{"formula": "V_Si near the interface of SiO₂ on polar 4H-SiC surfaces (interface model 4)", "case": "within the 4H-SiC layer, 6.4 Å from its C-polar (0001̄) face adjoining SiO₂ at interface 2, site bonded to 4 C", "xc": "HSE06", "remark": "one site in one model; the defect moves or rebonds away from this site; this method missed its lab check", "optical charge-transition level from charge +2 to +1, relative to the 4H-SiC VBM [eV]": 1.60, "Franck-Condon relaxation energy in charge state +1 after the vertical transition from +2 [eV]": 0.36, "optical charge-transition level from charge +1 to +2, relative to the 4H-SiC VBM [eV]": 0.86, "Franck-Condon relaxation energy in charge state +2 after the vertical transition from +1 [eV]": 0.38, "1D configuration coordinate offset ΔQ, charge states +2/+1 [amu^½ Å]": 0.8}